PET-OMat-S (machine-learned potential) gives Mn3PtCu2Sb3 in P3m1, #156 a frequency of the lowest Γ-point optical mode (negative values denote imaginary frequencies) of 45.83 cm-1.

PBEsol predicts that a sheet of MoWS4 (+6% biaxial strain in its plane) has a CBM depth below vacuum of 4.93 eV.

PBE gives BaTi2SnO6 in Fm-3m, #225 (on the lattice of PbTi2SnO6) (remark: doubtful) a reciprocal of the direction-averaged inverse hole effective mass of 0.833 m₀.

PBE predicts that TaMoCN in P3m1 (+3.6% shear strain between [0001] and [1-100]) has a D(E) averaged from about 0.2 eV below to about 0.2 eV above E_F of 0.275 states/eV per atom, a mean carrier speed at the Fermi energy of 3.455 10⁵ m/s, a total energy per atom referenced to zero strain of 10.71 meV per atom and a shear stress of 8.811 GPa.

PBE predicts that zeta′-Au5Sn (-1.5% uniaxial strain along [1-100]) has an average lateral strain of 0.642 %.

PBE gives ordered ZnS0.75Se0.25 in P3m1, #156 (+1% uniaxial strain along [0001]) a reciprocal of the direction-averaged inverse hole effective mass of 0.382 m₀.

SevenNet-0 (machine-learned potential) gives Li4FeF7 in F-43m, #216 a mean atomic volume of 12.6 Å3/atom.

PET-OMat-S (machine-learned potential) gives TiCr3N4 in Pm-3m, #221 an incompressibility of 253 GPa.

PBE predicts that InGaAl2N4 in P3m1, #156 (+2% uniaxial strain along [0001]) has an average lateral strain of -0.398 %.

optB86b-vdW gives CaPdCoSb2 in I-4m2, #119 (on the lattice of CaPdCoAs2) a magnetization M of 0.00 μ_B/atom.

optB88-vdW predicts that W2MoReSe8 in Pm has a D(E) averaged from about 0.4 eV below to about 0.4 eV above E_F of 0.316 states/eV per atom.

PBE predicts that Al2NP in P-4m2, #115 has a calculated lowest direct bandgap of 1.655 eV.